Calculated properties

Task: estimate the GGA-PBEsol result for V$_{2}$SrAs$_{2}$ (P-3m1, trigonal) (using the SrMn$_{2}$As$_{2}$ cell parameters).
Answer: average nearest-neighbor distance 2.558 angstrom and mean V-site bond distance (CN = 4) 2.509 angstrom

Q: What does r²SCAN give for AlPtY (P-62m, hexagonal) (using the YPtIn cell parameters)?
A: The average nearest-neighbor distance is 2.845 angstrom and the mean Al-site bond distance (CN = 4) is 2.816 angstrom.

Task: estimate the GGA-PBE result for SnCuAg$_{2}$ (P2$_{1}$/m, monoclinic) (+2.4% biaxial strain in (001), no Poisson relaxation).
Answer: average nearest-neighbor distance 2.835 angstrom, minimum distance from Sn to its nearest neighbors 2.787 angstrom and distance from Sn to its farthest first-shell neighbor 3.275 angstrom

Q: What does GGA-PBE give for a 2D sheet of MoTaS$_{4}$ (+1.5% in-plane biaxial strain)?
A: The average nearest-neighbor distance is 2.448 angstrom, the thickness t measured between outermost atomic centres is 3.092 angstrom, the minimum distance from Mo to its nearest neighbors is 2.444 angstrom and the distance from Mo to its farthest first-shell neighbor is 2.445 angstrom.